According to DD-r²SCAN, the vacancy-phosphorus pair (V_{N}–P_{N}) in wurtzite GaN [No. 186] (total magnetic moment 0 μB for q = +3 and 1 μB for q = +2) (remark: one charge is never the lowest (negative U); such barriers missed their lab check, and real ones can be far lower) has a Marcus barrier for conduction-band electron capture by the +3 charge state of 1.22 eV, a classical barrier to hole trapping by the defect in charge state +2, from configuration-coordinate curves of 0.01 eV and a ΔE_b for h⁺ capture (Marcus), initial charge state +2 of 0.01 eV. At the DD-r²SCAN level, an aluminum vacancy in cubic AlAs (total magnetic moment 2 μB for q = -1 and 1 μB for q = -2) (remark: the spin is unsure; the carrier changes its orbital on the way; such barriers missed their lab check, and real ones can be far lower) shows a Marcus barrier for conduction-band electron capture by the -1 charge state of 0.67 eV and a ΔE_b for h⁺ capture (Marcus), initial charge state -2 of 0.66 eV.